Crystal & Case & Functional & Remark & Induced polarization along the film normal at E = 1 MV/cm (softer bias polarity) [μC cm⁻²] & Stored energy density at an out-of-plane field of 1 MV/cm in the softer direction [J/cm³] \\
\hline
rutile TiO₂ supercell (8 formula units) containing 1 oxygen vacancy and 2 Al substituting for Ti & lowest-energy configuration found, (110) film under -2% biaxial strain, space group Cm, ideal rutile axes with a ≤ b, single domain at 0 K and constant strain & DFT-PBEsol & the same calculation in r2SCAN+rVV10 missed its lab check; r2SCAN+rVV10 missed a lab check of how strain shifts anatase's soft mode; undoped rutile TiO2 comes out much too soft & 1.95 & 0.98 \\
rutile TiO₂ supercell (8 formula units) containing 1 oxygen vacancy and 1 Mg substituting for Ti & coherent (110) epitaxy on MoO₂, most stable of the configurations tested, P1, ideal rutile setting with a ≤ b, single-domain state at 0 K, strain held fixed & DFT (LDA) & the same calculation in r2SCAN+rVV10 missed its lab check; for one orientation of the dopants; the cell is polar, so this may be a frozen ferroelectric's response; r2SCAN+rVV10 missed a lab check of how strain shifts anatase's soft mode; undoped rutile TiO2 comes out much too soft & 3.53 & 1.76 \\
rutile TiO₂ supercell (8 formula units) containing 1 oxygen vacancy and 2 Ga substituting for Ti & lowest-energy configuration found, (110) film under 0% biaxial strain, space group Cm, ideal rutile axes with a ≤ b, single domain at 0 K and constant strain & DFT (LDA) & the same calculation in r2SCAN+rVV10 missed its lab check; functionals disagree on whether it's polar; for one orientation of the dopants; r2SCAN+rVV10 missed a lab check of how strain shifts anatase's soft mode; undoped rutile TiO2 comes out much too soft & 7.84 & 4.03 \\
perovskite-phase SrTiO₃ with La occupying 1 of the Sr sites and Al occupying 1 of the Ti sites in 4 formula units & lowest-energy configuration found, (001) film under +2% biaxial strain, space group P1, pseudocubic axes with a ≤ b, single domain, constant strain, 0 K & r²SCAN+rVV10 with PBEsol's Born charges and ε∞ & this method missed its lab check; functionals disagree on how polar it is; for one orientation of the dopants; the cell is polar, so this may be a frozen ferroelectric's response; r2SCAN+rVV10 missed a lab check of how strain shifts anatase's soft mode; omits the quantum motion that keeps real SrTiO3 non-polar & 4.48 & 2.24 \\
rutile TiO2 with 2 Al for Ti and 1 O vacancy in 8 formula units & lowest arrangement found, (101) film clamped to the lattice of RuO2, space group P1, the ideal rutile cell's axes, single domain at 0 K and fixed strain & r²SCAN+rVV10 with PBEsol's Born charges and ε∞ & this method missed its lab check; r2SCAN+rVV10 missed a lab check of how strain shifts anatase's soft mode; undoped rutile TiO2 comes out much too soft & 5.21 & 2.59 \\
rock-salt MgO with 4 Be for Mg in 16 formula units & one quasi-random cell, (111) film clamped to the lattice of NbN, space group P1, pseudocubic axes a ≤ b ≤ c, single domain at 0 K and fixed strain & DFT-PBEsol & not checked against measurements; the rock-salt cell is probably only metastable; the rock-salt cell is far from its ideal form; for one orientation of the dopants; r2SCAN+rVV10 missed a lab check of how strain shifts anatase's soft mode; r2SCAN+rVV10 misses the rise in permittivity seen in real (Be,Mg)O films & 1.15 & 0.58 \\
perovskite SrTiO3 with 1 La for Sr and 1 Al for Ti in 4 formula units & lowest arrangement found, (001) film clamped to the lattice of SrVO3, space group P2, pseudocubic axes a ≤ b, single domain at 0 K and fixed strain & DFT-PBEsol & the same calculation in r2SCAN+rVV10 missed its lab check; for one orientation of the dopants; r2SCAN+rVV10 missed a lab check of how strain shifts anatase's soft mode; omits the quantum motion that keeps real SrTiO3 non-polar & 6.61 & 3.22 \\
perovskite SrTiO3 with 1 Ba for Sr in 4 formula units & (001) film at -3% biaxial strain, space group Cmm2, pseudocubic axes a ≤ b, single domain at 0 K and fixed strain & DFT-PBEsol & the same calculation in r2SCAN+rVV10 missed its lab check; for one orientation of the dopants; the cell is polar, so this may be a frozen ferroelectric's response; r2SCAN+rVV10 missed a lab check of how strain shifts anatase's soft mode; omits the quantum motion that keeps real SrTiO3 non-polar & 3.17 & 1.60 \\
perovskite SrTiO3 with 1 Ba for Sr in 4 formula units & (001) film clamped to the lattice of LaNiO3, space group Cmm2, pseudocubic axes a ≤ b, single domain at 0 K and fixed strain & DFT-PBEsol & the same calculation in r2SCAN+rVV10 missed its lab check; for one orientation of the dopants; the cell is polar, so this may be a frozen ferroelectric's response; r2SCAN+rVV10 missed a lab check of how strain shifts anatase's soft mode; omits the quantum motion that keeps real SrTiO3 non-polar & 3.06 & 1.55 \\
rutile TiO₂ supercell (8 formula units) containing 1 oxygen vacancy and 2 Al substituting for Ti & lowest-energy configuration found, (101) film epitaxially strained to MoO₂, space group P1, ideal rutile axes, single domain at 0 K and constant strain & r²SCAN+rVV10 with PBEsol's Born charges and ε∞ & this method missed its lab check; the cell is polar, so this may be a frozen ferroelectric's response; r2SCAN+rVV10 missed a lab check of how strain shifts anatase's soft mode; undoped rutile TiO2 comes out much too soft & 5.82 & 2.89 \\
perovskite SrTiO3 with 3 Ba for Sr in 4 formula units & lowest arrangement found, (110) film at 0% biaxial strain, space group Pm, pseudocubic axes a ≤ b, single domain at 0 K and fixed strain & r²SCAN+rVV10 with PBEsol's Born charges and ε∞ & this method missed its lab check; for one orientation of the dopants; the cell is polar, so this may be a frozen ferroelectric's response; r2SCAN+rVV10 missed a lab check of how strain shifts anatase's soft mode; omits the quantum motion that keeps real SrTiO3 non-polar & 5.49 & 2.96 \\
rutile cell of 8 TiO₂ formula units in which tin replaces 1 of the titanium atoms & single-domain pseudomorphic (101) film on SnO₂, P1 symmetry, referred to the ideal rutile axes, at constant strain and 0 K & DFT (LDA) & the same calculation in r2SCAN+rVV10 missed its lab check; for one orientation of the dopants; the cell is polar, so this may be a frozen ferroelectric's response; r2SCAN+rVV10 missed a lab check of how strain shifts anatase's soft mode; undoped rutile TiO2 comes out much too soft & 9.32 & 4.62 \\
rutile cell of 8 TiO₂ formula units in which silicon replaces 1 of the titanium atoms & film orientation (110), coherent with IrO₂ substrate, space group Cm (No. 8), ideal rutile basis with a ≤ b, single domain, temperature 0 K, constant strain & DFT (LDA) & the same calculation in r2SCAN+rVV10 missed its lab check; for one orientation of the dopants; the cell is polar, so this may be a frozen ferroelectric's response; r2SCAN+rVV10 missed a lab check of how strain shifts anatase's soft mode; undoped rutile TiO2 comes out much too soft & 5.46 & 2.74 \\
rutile TiO2 with 1 Al for Ti and 1 interstitial H in 8 formula units & lowest arrangement found, (110) film at 0% biaxial strain, space group P1, the ideal rutile cell's axes a ≤ b, single domain at 0 K and fixed strain & r²SCAN+rVV10 with PBEsol's Born charges and ε∞ & this method missed its lab check; seems to include a switch that may be irreversible; the cell is polar, so this may be a frozen ferroelectric's response; r2SCAN+rVV10 missed a lab check of how strain shifts anatase's soft mode; undoped rutile TiO2 comes out much too soft & 17.44 & 7.90 \\
rutile TiO₂ supercell (8 formula units) containing 1 oxygen vacancy and 2 La substituting for Ti & lowest-energy ordering identified, epitaxial (001) film strained biaxially by 0%, P1, parent rutile axes with a ≤ b, single-domain state at T = 0 K, strain held fixed & DFT (LDA) & the same calculation in r2SCAN+rVV10 missed its lab check; the rutile cell is partly reconstructed; r2SCAN+rVV10 missed a lab check of how strain shifts anatase's soft mode; undoped rutile TiO2 comes out much too soft & 2.13 & 1.07 \\
rutile TiO₂ supercell (8 formula units) containing 1 oxygen vacancy and 2 Al substituting for Ti & lowest-energy configuration found, (101) film epitaxially strained to SnO₂, space group P1, ideal rutile axes, single domain at 0 K and constant strain & DFT-PBEsol & the same calculation in r2SCAN+rVV10 missed its lab check; the cell is polar, so this may be a frozen ferroelectric's response; r2SCAN+rVV10 missed a lab check of how strain shifts anatase's soft mode; undoped rutile TiO2 comes out much too soft & 7.43 & 3.95 \\
rutile-type TiO₂ & (101) film strained 50% of the way to the lattice of SnO2, space group P1, the ideal rutile cell's axes, single domain at 0 K and fixed strain & DFT (LDA) & the same calculation in r2SCAN+rVV10 missed its lab check; its symmetry isn't settled; r2SCAN+rVV10 missed a lab check of how strain shifts anatase's soft mode; undoped rutile TiO2 comes out much too soft & 29.17 & 9.27 \\
rutile TiO₂ supercell (16 formula units) containing 1 oxygen vacancy and 2 Al substituting for Ti & lowest-energy configuration found, (110) film under +2% biaxial strain, space group Cm, ideal rutile axes with a ≤ b, single domain at 0 K and constant strain & DFT (LDA) & the same calculation in r2SCAN+rVV10 missed its lab check; the rutile cell can't hold a distortion that may lower it; for one orientation of the dopants; the cell is polar, so this may be a frozen ferroelectric's response; r2SCAN+rVV10 missed a lab check of how strain shifts anatase's soft mode; undoped rutile TiO2 comes out much too soft & 4.17 & 2.07 \\
perovskite SrTiO3 with 1 Zr for Ti in 4 formula units & (111) film at +2% biaxial strain, space group P1, pseudocubic axes a ≤ b ≤ c, single domain at 0 K and fixed strain & DFT-PBEsol & the same calculation in r2SCAN+rVV10 missed its lab check; for one orientation of the dopants; the cell is polar, so this may be a frozen ferroelectric's response; r2SCAN+rVV10 missed a lab check of how strain shifts anatase's soft mode; omits the quantum motion that keeps real SrTiO3 non-polar & 7.85 & 4.01 \\
8-formula-unit anatase TiO₂ supercell with 1 Sn substituted for Ti & (101) film at -2% biaxial strain, space group Cm, the ideal anatase cell's axes, single domain at 0 K and fixed strain & DFT-PBEsol & the same calculation in r2SCAN+rVV10 missed its lab check; r2SCAN+rVV10 missed a lab check of how strain shifts anatase's soft mode & 5.84 & 2.89 \\
anatase TiO2 with 1 Hf for Ti in 8 formula units & (101) film at -2% biaxial strain, space group Cm, the ideal anatase cell's axes, single domain at 0 K and fixed strain & DFT-PBEsol & the same calculation in r2SCAN+rVV10 missed its lab check; the cell is polar, so this may be a frozen ferroelectric's response; r2SCAN+rVV10 missed a lab check of how strain shifts anatase's soft mode & 7.87 & 4.19 \\
perovskite SrTiO₃ with 4 Sr replaced by Ba in a supercell of 8 formula units & one quasi-random cell, (001) film clamped to the lattice of LaNiO3, space group P42mc, pseudocubic axes a ≤ b, single domain at 0 K and fixed strain & r²SCAN+rVV10 with PBEsol's Born charges and ε∞ & this method missed its lab check; functionals give different forms of the perovskite cell; for one orientation of the dopants; the cell is polar, so this may be a frozen ferroelectric's response; r2SCAN+rVV10 missed a lab check of how strain shifts anatase's soft mode; omits the quantum motion that keeps real SrTiO3 non-polar & 1.65 & 0.83 \\
BaTiO₃ (perovskite) & (110) film at -2% biaxial strain, space group Amm2, pseudocubic axes a ≤ b, single domain at 0 K and fixed strain & DFT-PBEsol & the same calculation in r2SCAN+rVV10 missed its lab check; the cell is polar, so this may be a frozen ferroelectric's response; r2SCAN+rVV10 missed a lab check of how strain shifts anatase's soft mode & 3.87 & 2.01 \\
BaTiO₃ (perovskite) & (111) film clamped to the lattice of SrRuO3, space group R3m, pseudocubic axes a ≤ b ≤ c, single domain at 0 K and fixed strain & r²SCAN+rVV10 with PBEsol's Born charges and ε∞ & this method missed its lab check; the cell is polar, so this may be a frozen ferroelectric's response; r2SCAN+rVV10 missed a lab check of how strain shifts anatase's soft mode & 5.11 & 2.72 \\